DFT results

| compound | symmetry | case | theory | mean atomic volume [A^3/atom] |
|---|---|---|---|---|
| Cu4SeO | P-43m | - | MACE-MPA-0+D3(BJ) (machine-learned potential) | 17 |
| Sc2AgGa3 intermetallic | P3m1 | - | PBEsol | 18 |
| potassium silver telluride KAgTe | P63/mmc | - | WC | 31 |
| Nb3Si5As | C2 | - | HISS | 14 |
| Ga2AlP2Sb | Cm | - | LDA | 22 |
| SrMg2InSn intermetallic | I4mm | - | PBEsol | 27 |
| MgZrCo intermetallic | Cmcm | at a pressure of 3 GPa | vdW-DF3-opt1 | 17 |
| Lu3HfPd4 intermetallic | Cm | under uniaxial strain of -0.8% in the [001] direction | PET-OMat-S (machine-learned potential) | 20 |